Calculated properties

Crystal	Symmetry	Method	Pt 5d orbital occupancy per atom	Pt 5d-band center vs. EF (occupied states) [eV]	P 3p orbital occupancy per atom	P 3p-band center vs. EF (occupied states) [eV]
CaPt5P	P4/mmm	r²SCAN	9.0	-3.15	3.4	-6.15